Compound & Space group & Theory & Result \\
\hline
LiLaCe2N4 & Cmcm & r2SCAN & Pugh's ductility index (B/G) 2.22; longitudinal sound velocity vL 5.64 km/s; shear wave velocity 2.99 km/s; average sound velocity 3.34 km/s; Debye temp. 405 K; minimum lattice thermal conductivity 1.1 W/mK \\
Ca2CdP2 & #36 & r2SCAN & compression modulus 53 GPa \\
AuLa2Pt4Si3 & #115 & r2SCAN & energy width ΔE of the hyperbolic window 0.00 eV; mean ε2 over 800–2500 nm (interband only, no Drude term) 34 \\
Au2RhY & #139 & r2SCAN & imaginary part of the interband dielectric function at 0.5 eV 27; imaginary part of the interband dielectric function at 0.75 eV 26; imaginary part of the interband dielectric function at 1 eV 24; imaginary part of the interband dielectric function at 1.25 eV 22; imaginary part of the interband dielectric function at 1.5 eV 26; imaginary part of the interband dielectric function at 2 eV 25 \\
BaCa2Cs3H9 & #164 & r²SCAN+SOC & r²SCAN bandgap including SOC 3.14 eV \\
LiFeAlF6 & P42nm & r²SCAN+U & energy separation to the next valence band of the same spin 0.00 eV; absolute VBM↑–VBM↓ separation 1.86 eV \\
Ni2Rh & Cmcm & r2SCAN & cell volume per atom 12 Å³/atom \\
F2Fe2ORa2Se2 & #139 & r2SCAN & modulus of the Fe atomic spin moment with SO coupling 3.30 Bohr magnetons \\
Br9Mo2Rb3 & #194 & r²SCAN+U+rVV10 & net spin moment 0.0 μB/atom \\
NiPt8Y3 & #8 & r2SCAN & modulus of the Ni atomic spin moment with SO coupling 0.82 Bohr magnetons \\
AuRh5Se8 & #216 & r2SCAN & average Au Bader charge 0.04 e; average Rh Bader charge 0.30 e; average Se Bader charge -0.19 e \\
ZnBeTe2 & Pna21 & r²SCAN+rVV10 & shortest Be–Te distance 2.44 Å; shortest Zn–Te distance 2.63 Å \\
Ag2Br2CdS & #36 & r²SCAN+rVV10 & conduction-band effective mass 0.23 m_0 \\
AgCs2F12Tl3 & #166 & r2SCAN & mean Bader atomic volume of cesium 41.3 Å³; mean Bader atomic volume of thallium 15.3 Å³; mean Bader atomic volume of silver 20.9 Å³; mean Bader atomic volume of fluorine 17.1 Å³ \\
C16H18ClNO2S & #2 & r²SCAN+rVV10 & mh at 4° to [100] 3.2 m_0; effective mass of holes at 3° to the ab-plane normal 6.9 m_0; hole mass mh at 11° off the b-axis 26 m_0 \\
Cl9Cs3Na2Pu & #164 & r²SCAN+U & Vzz(Na) 0.31 ×10²¹ V/m²; asymmetry parameter η of the Na EFG tensor 0.00; magnitude of e²qQ/h at the Na site 0.787 MHz; highest zero-field quadrupole resonance frequency of the Na nuclei 0.393 MHz \\